Compound	Case	Functional	Remark	Shortest Ru–Mo distance between the molecule and the surface (Ru in the molecule, Mo in the surface) [Å]
bare Mo(110)	tricarbonyl(trimethylenemethane)ruthenium adsorbed on a full inhibitor layer of trimethoxy(propyl)silane (bound by Si(nPr)(OMe)3 → SiC5H13O2* + CH2O* + ½ H2; 2.0 per nm²), less one molecule per cell,, 1.54 nm² cell	r2SCAN+rVV10	the adsorbed molecule has taken so much charge that it has all but reacted	2.61